TlCl in Pm$\bar{3}$m
functional: DFT (PBE)
direction-averaged optical dielectric constant: 5.018
static refractive index n(0) averaged over directions: 2.240
birefringence n$_∥$ − n$_⊥$ relative to the optic axis: 0.000
measured: electronic permittivity 5, refractive index 2.247 (cubic, at 589 nm)

Fe$_3$Au$_3$O$_8$ in R32
functional: CHGNet 0.3.0 (machine-learned potential)
mean atomic volume: 13 Å^3/atom

ordered Sn$_{0.25}$Si$_{0.75}$O$_2$ in R3m
functional: HSE06 hybrid DFT
computed E$_g$^dir: 5.028 eV

Ga2ScBN4 in Pm
functional: DFT (PBEsol)
computed electronic band gap: 2.4 eV

TiTaNbCo$_9$ in Amm2, -3% uniaxial strain along [001]
functional: DFT (PBE)
remark: doubtful: the average over energy may be far from the value at the Fermi level itself, and can even change the other way
density of electronic states g(E) within roughly 0.4 eV on either side of the Fermi level: 1.170 states/eV per atom

Cd$_6$ZnSTe$_6$ in Cm, +1% biaxial strain in the (100) plane
functional: DFT (PBEsol)
cell length a: 14.73 Å
b-axis lattice constant: 4.523 Å
c: 13.56 Å
crystal density: 5.681 g/cc
nearest-neighbor distance averaged over all atoms: 2.689 Å
shortest Cd–X distance (X in the first shell): 2.539 Å

ScAlPAs in Pmn2$_1$
functional: DFT (PBEsol)
crystal density: 3.326 g/cc
nearest-neighbor distance averaged over all atoms: 2.436 Å
cell length a: 4.086 Å
b-axis lattice constant: 7.732 Å
c: 5.620 Å
mean distance between the scandium site and the 4 closest atoms: 2.652 Å

Ba$_2$FeTaO$_6$ in P4/mmm
functional: revPBE
remark: doubtful: it includes the strain energy of another functional's geometry
formation enthalpy: -2.4 eV/atom